[DFT (r2SCAN)] amorphous InGaZnO4 (cooled at 3 K/ps), O atom (bonded to 4 In; 3.49 Å from the defect) at interstitial H (charge -1; as a hydroxyl; nearest metals Zn at 2.3 Å, Zn at 2.6 Å, Zn at 2.6 Å, In at 2.7 Å and Zn at 2.9 Å) (remark: not checked against measurements; a learned potential made the glass; metals trap two of the electrons, and in HSE06 such forms are almost never as stable as charge +1; includes a lasting rearrangement of the glass; without the cell's charged background, about 0.2 eV higher per unit of positive charge; with the core hole its sign may differ): initial-state O 1s core-level shift (CLS) from the mean O binding energy in the defect-free film = 0.07 eV, initial-state contribution to the O 1s binding energy shift, referenced to the same atom with no defect present = 0.24 eV